r²SCAN+rVV10 run on In1 La2 Sb1 (space group No. 63) finished: shear modulus = 27.2 GPa, Young's modulus = 69.4 GPa, Poisson ratio = 0.28, density = 6.24 g/cm³, hydrostatic bulk modulus = 52.0 GPa, universal anisotropy index = 1.1
r2SCAN meta-GGA run on Li6MoN4 (space group P42/nmc) finished: shear modulus = 72.6 GPa, Young's modulus = 171 GPa, Poisson ratio = 0.18, density = 3.00 g/cm³, hydrostatic bulk modulus = 88.6 GPa, universal anisotropy index = 0.04
r2SCAN meta-GGA run on Ga1 Ir2 Mn1 (space group No. 225) finished: shear modulus = 92.9 GPa, Young's modulus = 247 GPa, Poisson ratio = 0.33, density = 15.2 g/cm³, hydrostatic bulk modulus = 238 GPa, universal anisotropy index = 1.2
r2SCAN meta-GGA run on TmOs2 (space group P63/mmc) finished: shear modulus = 51.9 GPa, Young's modulus = 145 GPa, Poisson ratio = 0.40, density = 17.4 g/cm³, hydrostatic bulk modulus = 235 GPa, universal anisotropy index = 0.10
r²SCAN+rVV10 run on Sb1 Se3 Sn2 Y6 (space group No. 12) finished: shear modulus = 41.4 GPa, Young's modulus = 103 GPa, Poisson ratio = 0.24, density = 5.81 g/cm³, hydrostatic bulk modulus = 67.0 GPa, universal anisotropy index = 0.95
r2SCAN meta-GGA run on Cr3 Sc2 Si4 (space group No. 92) finished: shear modulus = 103 GPa, Young's modulus = 235 GPa, Poisson ratio = 0.14, density = 4.56 g/cm³, hydrostatic bulk modulus = 109 GPa, universal anisotropy index = 0.11
r2SCAN meta-GGA run on Ag1 Sr2 Zn3 (space group No. 8) finished: shear modulus = 16.0 GPa, Young's modulus = 42.6 GPa, Poisson ratio = 0.33, density = 5.56 g/cm³, hydrostatic bulk modulus = 40.7 GPa, universal anisotropy index = 0.72
r2SCAN meta-GGA run on As2 V1 (space group No. 12) finished: shear modulus = 102 GPa, Young's modulus = 242 GPa, Poisson ratio = 0.19, density = 6.95 g/cm³, hydrostatic bulk modulus = 129 GPa, universal anisotropy index = 0.27
r2SCAN meta-GGA run on Ho2HgO4 (space group C2/m) finished: shear modulus = 54.8 GPa, Young's modulus = 144 GPa, Poisson ratio = 0.31, density = 9.71 g/cm³, hydrostatic bulk modulus = 125 GPa, universal anisotropy index = 0.57
r2SCAN meta-GGA run on Co3 Ga1 (space group No. 139) finished: shear modulus = 59.2 GPa, Young's modulus = 159 GPa, Poisson ratio = 0.35, density = 8.84 g/cm³, hydrostatic bulk modulus = 171 GPa, universal anisotropy index = 6.6
r²SCAN+rVV10 run on Mg3BiSb (space group P3m1) finished: shear modulus = 19.2 GPa, Young's modulus = 50.5 GPa, Poisson ratio = 0.31, density = 5.02 g/cm³, hydrostatic bulk modulus = 44.7 GPa, universal anisotropy index = 0.98
r2SCAN meta-GGA run on Nb2 Sc1 Si2 (space group No. 127) finished: shear modulus = 122 GPa, Young's modulus = 294 GPa, Poisson ratio = 0.20, density = 5.80 g/cm³, hydrostatic bulk modulus = 165 GPa, universal anisotropy index = 0.07